First-principles data

harmonic transition-state theory on optB88-vdW//rev-vdW-DF2 gives H₂O* → OH* + H* on Rh(211) at a MeCp precoverage of 1.7 nm⁻² (1.78 nm² cell) (remark: the same calculation in rev-vdW-DF2 missed its lab check on clean surfaces' barriers; the layer rearranges into a lower form than its reference; the layer has a lower arrangement that the search missed; counts from the reactant's rearranged layer) a log₁₀ of the forward rate constant k_f (s⁻¹) at 200 °C of 7.4, a log₁₀ of the forward rate constant k_f (s⁻¹) at 300 °C of 8.3 and a log₁₀ of the forward rate constant k_f (s⁻¹) at 400 °C of 8.9.
harmonic transition-state theory on rev-vdW-DF2 predicts that the reaction IrO(cod)* → Ir(cod)* + O* on Ir(100) (cod: 1,5-cyclooctadiene) (remark: this method missed its lab check on barriers) has a log₁₀ of the forward rate constant k_f (s⁻¹) at 200 °C of 9.2, a log₁₀ of the forward rate constant k_f (s⁻¹) at 300 °C of 9.9, a log₁₀ of the forward rate constant k_f (s⁻¹) at 400 °C of 10.4 and a log10 of the reverse rate constant in s⁻¹ at 300 °C, per site at unit coverages of 5.7.
harmonic transition-state theory on rev-vdW-DF2 predicts that HCOOH* dissociation to COOH* + H* on (CH₃)₃CN/Mo(110) with 2.9 (CH₃)₃CN species/nm² (1.75 nm² cell) (remark: this method missed its lab check on clean surfaces' barriers) has a log₁₀ of the forward rate constant k_f (s⁻¹) at 200 °C of 12.4, a log₁₀ of the forward rate constant k_f (s⁻¹) at 300 °C of 12.5, a log₁₀ of the forward rate constant k_f (s⁻¹) at 400 °C of 12.6 and a log10 of the reverse rate constant in s⁻¹ at 300 °C, per site at unit coverages of 4.8.